ordered CaHf0.25Zr0.75S3 (space group Pm) by GGA-PBE (remark: doubtful: it includes the strain energy of another functional's geometry) → excess enthalpy over a mechanical mixture of Pnma CaZrS3 and Pnma CaHfS3 0.018 meV atom⁻¹